| Crystal | Space group | System | Method | Remark | Result |
|---|---|---|---|---|---|
| an SnS-type monolayer of GeSe | - | at -2% strain along the armchair axis with the other axis held, in a form with the polar displacement turned along the zigzag axis, on the polar form's lattice | LDA | not checked against measurements | relative energy E_rel with the polar configuration as reference 4.12 meV per 4-atom cell |
| nickel monosilicide | Pnma | interstitial sulfur, most stable site, S takes a site of Ni and pushes that atom out, S next to 2 Ni and 4 Si, host Ni displaced off the lattice sites, S taken from S2 gas | r2SCAN | not checked against measurements | dissolution energy neglecting zero-point vibrations 2.96 eV; zero-point-corrected energy of solution ΔE_sol 2.99 eV |
| gas-phase reaction TaF4(NEtMe) → TaF3(NEtMe) + F | - | - | PBE0-D3(BJ) | - | bond dissociation energy at 298 K (as an enthalpy) 569.3 kJ/mol; ΔS(298 K, 1 bar) for the reaction 135 J/(mol K) |
| gas-phase reaction Ru(thd)2(CO)2 → Ru(thd)(CO)2 + thd | - | thd: 2,2,6,6-tetramethyl-3,5-heptanedionato | PBE0-D3(BJ) | not checked against measurements | bond dissociation energy at 298 K (as an enthalpy) 315.2 kJ/mol; ΔS(298 K, 1 bar) for the reaction 250 J/(mol K) |